First-principles data

Compound	Symmetry	Theory	Result
C₁₃H₁₈N₂O₄	Cc	r2SCAN+rVV10	stiffness matrix element C44 3.0 GPa; stiffness matrix element C55 8.9 GPa; stiffness matrix element C66 4.5 GPa; stiffness matrix element C15 0.1 GPa; stiffness matrix element C25 -1.0 GPa; stiffness matrix element C35 -9.2 GPa
Sc₄PdAg₂Ga	R3̄m	DFT (r2SCAN)	spectral width of the hyperbolic regime 0.00 eV; mean interband ε″ (800–2500 nm) 20
behoite (Be(OH)₂)	-	DFT (r2SCAN)	m*_h,∥c 2.7 m0; m_h* (∥ a) 4.6 m0; m_h* along b 5.2 m0
KEuVO₄	Cmcm	hybrid DFT (HSE06)	calculated minimum direct band gap 1.39 eV